RuPdGa2 [No. 225] by HISS => lowest optical phonon at the zone centre (negative if imaginary) 173.6 cm⁻¹
Ag6Ga [No. 12] by MACE-MPA-0 (machine-learned potential) => formation energy -0.02 eV per atom
CdZnO2 [Pmc21] by LDA (remark: doubtful: the gap is so narrow that the bands may be crossed or inverted) => calculated band gap 0.13 eV
Y2BiO2 [No. 139], biaxial ε∥ = -1.2%, (100) plane by GGA-PBEsol (remark: without LO-TO splitting) => highest zone-center phonon 540 cm⁻¹
HfTi2GeO8 [No. 35] by GAM => calculated smallest direct gap 1.628 eV
SnAgGe [No. 216], constrained to the SnPtGe lattice by PET-OMAD-S (machine-learned potential) (remark: without LO-TO splitting) => highest zone-center phonon 160 cm⁻¹
2H-carborundum [No. 186], under uniaxial strain of -0.5% in the [11-20] direction by SOGGA11-X => calculated band gap 5.01 eV; vs experiment: unstrained SiC (2H, P63mc): band gap = 3.3 eV (298 K, indirect, approximate)
Rb3SeO4H [No. 215] by r²SCAN (remark: doubtful: two programs disagree under PBEsol) => electron effective mass 0.89 electron masses
ordered AlSe0.5S0.5 [No. 8] by HSE06+D3(BJ) (remark: doubtful: it includes the strain energy of another functional's geometry) => formation energy -0.84 eV per atom
Pd3Sn [No. 139] by PBEsol+DMFT => largest lasting moment of a d shell in the paramagnet 0.017 μB, largest instantaneous moment of a d shell 0.676 μB, mass enhancement of the quasiparticles 1.030
PdPtH6 [No. 148], +1.6% equibiaxial strain in (10-10), other strain components zero by SevenNet-l3i5 (machine-learned potential) => energy relative to the unstrained cell 1.822 meV/atom, mean in-plane stress, positive in tension 2.046 GPa
ScInTeS5 [No. 1] by PET-MAD-S 1.6 (machine-learned potential) => bulk modulus 18 GPa
NaK3S2 [P-4m2] by MACE-MPA-0 (machine-learned potential) (remark: without LO-TO splitting) => highest zone-center phonon 189 cm⁻¹
RbReCl6 [No. 148], biaxial ε∥ = +1%, (10-10) plane by SevenNet-0 (machine-learned potential) => lowest optical phonon at the zone centre (negative if imaginary) 23.61 cm⁻¹
MnAu5 [No. 189], at 9 GPa by LDA => magnetic moment 0.69 μB per atom
ordered RbCl0.25Br0.75 [No. 221], under uniaxial strain of -1.2% in the [110] direction by BEEF-vdW (remark: without LO-TO splitting) => highest zone-center phonon 96 cm⁻¹
hcp Fe [P63/mmc], +1.5% biaxial strain in the (11-20) plane by GGA-PBEsol (remark: without LO-TO splitting) => highest zone-center phonon 312 cm⁻¹
Cs2LiInCl6 [P-3m1] by r²SCAN => electron effective mass 0.76 electron masses
Mg2In3GaO8 [No. 166], biaxial ε∥ = -3.6%, (11-20) plane by HSE06 => calculated smallest direct gap 3.789 eV
GeSc2STe3 [No. 160] by r2SCAN+rVV10 => volume 26.2 Å³ per atom
half-Heusler HfPtGe, ε = +3.6% along [001], all other strain components zero by rSCAN => energy relative to the unstrained cell 16.25 meV/atom, uniaxial stress, positive in tension 7.308 GPa
VGeP [No. 129] by PBEsol+DMFT => largest lasting moment of a d shell in the paramagnet 0.138 μB, largest instantaneous moment of a d shell 1.821 μB, mass enhancement of the quasiparticles 1.212
V2Ru2Co3Pt [No. 69] by SevenNet-l3i5 (machine-learned potential) => formation energy -0.17 eV per atom
NbAgCo2Ni2 [No. 44] by MACE-MPA-0 (machine-learned potential) => shear modulus (Hill average) 89.21 GPa, Young's modulus (Hill average) 233.3 GPa, highest zone-centre vibration of the computed cell 316.0 cm⁻¹, energy of mixing from NbAgCo4 and NbAgNi4 in the F-43m structure 12.94 meV/atom, Poisson's ratio (Hill average) 0.308, longitudinal speed of sound in a polycrystal 5.853 km/s